crystal & symmetry & system & method & remark & E$_{surf}$ [J/m^2] \\
\hline
Ca$_5$Ge$_3$O$_{11}$ & P$\bar{1}$ & (0 1 0) slab & DFT (r2SCAN) & - & 0.83 \\
spinel MgFe$_2$O$_4$ & - & (3 1 1) slab & DFT (r2SCAN) & may be polar & 1.36 \\
La$_2$TlIn & P4/mmm & (1 1 0) slab & DFT (r2SCAN) & - & 0.81 \\
Na$_2$AgF$_4$ & P2$_1$/c & (1 0 0) slab & DFT (r2SCAN) & - & 0.43 \\